compound; space group; method; result
YPd2Ga3; Cmcm; r²SCAN; "4d-projected local density of states at the Fermi level per eV per yttrium atom 0.80; 4d-projected local density of states at the Fermi level per eV per palladium atom 0.39; 4s-projected local density of states at the Fermi level per eV per gallium atom 0.046; 4p-projected local density of states at the Fermi level per eV per gallium atom 0.38"
WPt2Ag; P4/mmm; r²SCAN; "5d-projected local density of states at the Fermi level per eV per tungsten atom 0.72; 5d-projected local density of states at the Fermi level per eV per platinum atom 0.33; 4d-projected local density of states at the Fermi level per eV per silver atom 0.058"